Calculated properties

| formula | space group | case | functional | remark | result |
|---|---|---|---|---|---|
| Cd(OH)Cl (cadmium hydroxide chloride) | R3m, #160 | (11-20) slab, against: Si | HSE06, as a correction to r²SCAN+rVV10 | - | IP (HSE06) 7.93 eV; EA (HSE06) 3.91 eV |
| SnTeO4F2 | P-42_1m, #113 | (001) slab, against: GaN | HSE06, as a correction to r²SCAN+rVV10 | - | IP (HSE06) 10.45 eV; EA (HSE06) 7.07 eV |
| Mg2Hf5O12 | P-1, #2 | (111) slab, against: GaAs | HSE06, as a correction to r²SCAN | - | IP (HSE06) 7.99 eV; EA (HSE06) 1.66 eV |
| Ag2Al2SeS3 | C2 | (001) surface | HSE06, as a correction to r²SCAN+rVV10 | from the mean of two faces 0.4 eV apart | IP (HSE06) 6.63 eV; EA (HSE06) 3.68 eV |
| InPS4 | I-4, #82 | (100) slab | HSE06, as a correction to r²SCAN | - | IP (HSE06) 7.13 eV; EA (HSE06) 3.63 eV |
| BeZnAsI | Pna2_1, #33 | (010) slab | HSE06, as a correction to r²SCAN+rVV10 | about 0.3 eV less on a face of like energy; a learned potential puts a cut that couldn't be used 0.06 J/m² lower | IP (HSE06) 6.05 eV; EA (HSE06) 3.02 eV |
| CsLuTe2 | P6_3/mmc, #194 | (0001) slab | HSE06, as a correction to r²SCAN+rVV10 | about 3.3 eV more on a face of like energy | IP (HSE06) 1.65 eV; HSE06 electron affinity of the most stable surface -0.32 eV |
| InNHF | P-3m1 | (0001) surface | HSE06, as a correction to r²SCAN+rVV10 | - | IP (HSE06) 7.69 eV; HSE06 electron affinity of the most stable surface 4.86 eV |
| HgZn6O7 | P6_3, #173 | (11-20) slab | HSE06, as a correction to r²SCAN+rVV10 | - | IP (HSE06) 6.87 eV; EA (HSE06) 5.18 eV |
| SrHfGeO5 | C2/c, #15 | (100) slab, against: GaN | HSE06, as a correction to r²SCAN | - | IP (HSE06) 7.50 eV; EA (HSE06) 2.03 eV |
| Ti(SO4)(SeO3) | P-3, #147 | (0001) slab | HSE06, as a correction to r²SCAN+rVV10 | - | IP (HSE06) 6.62 eV; HSE06 electron affinity of the most stable surface 2.63 eV |
| ordered Mg0.75Cd0.25Se | Pmn2_1, #31 | (010) slab, atoms: as cut, against: water | HSE06, as a correction to r²SCAN+rVV10 | - | IP (HSE06) 5.82 eV; EA (HSE06) 2.55 eV |